[DFT (PBEsol)] HfTi2Ru4Al (Pmmm, #47): bulk modulus B = 224 GPa
[DFT (PBEsol)] LuBiO4 (P21/c, #14): computed smallest direct gap = 0.637 eV
[HSE06 hybrid DFT] (1 1 0) La4YCu5 surface (P4/mmm, #123), 10.0 Å film: computed band-gap energy = 0.00 eV
[HSE06 hybrid DFT] (1 1 0) HfRu2Ge surface (Fm-3m, #225), 8.8 Å film: computed band-gap energy = 0.00 eV